First-principles data

At the harmonic transition-state theory on optB88-vdW//rev-vdW-DF2 level, the reaction Ru(CH2CHCH2)2* → Ru(CH2CHCH2)(CH2CHCH)* + H* on Ru(0001) (remark: the same calculation in rev-vdW-DF2 missed its lab check on barriers) shows a log10 of the forward rate constant in s⁻¹ (200 °C) of 10.8, a log10 of the forward rate constant in s⁻¹ (300 °C) of 11.1, a log10 of the forward rate constant in s⁻¹ (400 °C) of 11.4 and a log10 of the backward rate constant in s⁻¹ (300 °C, per site at unit coverages) of 5.5.
At the harmonic transition-state theory on rev-vdW-DF2 level, the reaction CH2CHCHCH2* → CH2CHCCH2* + H* on Rh(211) precovered with 5.6 O per nm² (1.07 nm² cell) (remark: this method missed its lab check on clean surfaces' barriers; the layer rearranges into a higher form than its reference, and a lower one may exist; the search may have missed a lower arrangement of the layer) shows a log10 of the forward rate constant in s⁻¹ (200 °C) of 2.6, a log10 of the forward rate constant in s⁻¹ (300 °C) of 4.3, a log10 of the forward rate constant in s⁻¹ (400 °C) of 5.6 and a log10 of the backward rate constant in s⁻¹ (300 °C, per site at unit coverages) of 8.0.